[HSE] monoclinic ZrO2 [P21/c], Cl on O's site next to Nb on Zr's site, charge 0, spin 1, on the O site with 3 Zr at a mean 2.09 Å, about C1 symmetry, nucleus: Zr with 6 O at 2.04 to 2.26 Å and 1 Cl at 2.62 Å, 3.6 Å from the atom with the most spin (remark: hardly checked against measurements for such a metal; the isotropic part is numerically unsure by about 3 MHz; the isotropic part lacks core polarization): principal ⁹¹Zr hyperfine value (smallest in size) = -3.49 MHz, principal ⁹¹Zr hyperfine value (middle in size) = -3.81 MHz, principal ⁹¹Zr hyperfine value (largest in size) = -4.99 MHz